[r2SCAN+rVV10 with HSE06 band edges] Sr₄Bi₂O in I4/mmm, no. 139, O-site vacancy (V_O) (remark: further charges may be stable; By its imaginary polar vibration the perfect crystal would distort at 0 K, and these numbers are for the undistorted form): ZPL for capture of a valence-band hole (initial charge state 0) = 1.12 eV, reorganization energy for hole capture by the q = 0 defect = 0.27 eV, avg. phonon energy (h⁺ capture at q = 0) = 18 meV, HR factor S, lower limit (h⁺ capture, charge state 0) = 15.5, classical barrier ΔEb for non-radiative hole capture in the 0 charge state = 0.66 eV, luminescence peak if a centre of charge 0 captures a hole radiatively = 0.85 eV
[r2SCAN with HSE06 band edges] CaAl₂SiO₆ in Cc, no. 9, substitutional Mn on the Al site (Mn_Al), site 4a at 0.3 0.4 0.97 (remark: further charges may be stable): zero-phonon line energy E_ZPL for capture of an electron by the defect with charge +1 = 3.59 eV, reorganisation energy λ for electron capture by a centre of charge +1 = 1.30 eV, ⟨ħω⟩ (e⁻ capture, initial q = +1) = 94 meV, Huang–Rhys factor S (lower bound, electron capture, q = +1) = 13.9, classical energy barrier to non-radiative electron capture by the defect in charge state +1 = 1.00 eV, emission peak energy for radiative electron capture in charge state +1 = 2.29 eV
[r2SCAN with HSE06 band edges] B-tantalum(V) oxide, substitutional C on the Ta site (C_Ta): zero-phonon line energy E_ZPL for capture of an electron by the defect with charge 0 = 3.58 eV, reorganisation energy λ for electron capture by a centre of charge 0 = 1.42 eV, ⟨ħω⟩ (e⁻ capture, initial q = 0) = 60 meV, Huang–Rhys factor S (lower bound, electron capture, q = 0) = 23.8, classical energy barrier to non-radiative electron capture by the defect in charge state 0 = 0.82 eV, emission peak energy for radiative electron capture in charge state 0 = 2.16 eV
[r2SCAN with HSE06 band edges] calcium dioxide (CaO₂) in C2/c, no. 15, O-site vacancy (V_O): zero-phonon line energy E_ZPL for capture of an electron by the defect with charge -1 = 2.67 eV, reorganisation energy λ for electron capture by a centre of charge -1 = 1.56 eV, ⟨ħω⟩ (e⁻ capture, initial q = -1) = 57 meV, Huang–Rhys factor S (lower bound, electron capture, q = -1) = 27.5, classical energy barrier to non-radiative electron capture by the defect in charge state -1 = 0.20 eV, emission peak energy for radiative electron capture in charge state -1 = 1.11 eV